DFT results

According to ωB97X-D3(BJ), gaseous AuMe(N2)⁻ (doublet, anion of: (dinitrogen)(methyl)gold) has a zero point energy (ZPE) of 1.123 eV, a smallest harmonic wavenumber of 51 cm-1 and a highest harmonic vibrational frequency of 3063 cm-1.